Simulation summary

| Crystal | Case | Method | Remark | Adsorption energy before reaction (negative if bound) [eV] | Reaction energy (from the separated reactants to the product) [eV] |
|---|---|---|---|---|---|
| Si(111) with one F on each top Si atom | etch step (*Si)3SiF + HF(g) → (*Si)2SiF2 + *SiH (HF breaking the Si-Si back bond), periodic surface cell, 1.15 nm² in area | ωB97M-V//r²SCAN+rVV10 with a CCSD(T) cluster correction | not checked against measurements | -0.10 | -0.46 |
| OH-covered SiO2 (101) surface (α-cristobalite model) with 4.9 (Si-O)3Si-OH groups per nm² | etch step (*CH2)2(*O)SiF + H(g) → (*CH2)(*O)SiHF + *CH2• (H• breaking the Si-C back bond, from the Si side; CH2 in place of two of the site's O neighbours), periodic surface cell, 1.63 nm² in area | ωB97M-V//r²SCAN+rVV10 with a CCSD(T) cluster correction | not checked against measurements | 0.01 | 0.17 |